First-principles data

Compound; Space group; System; Theory; Theoretical Eg^dir [eV]
Mg2SeTe; P3m1; +4.5% shear strain between [0001] and [1-100]; HSE06; 2.614
BiCaBaSbO6; R3; -; HSE06; 3.940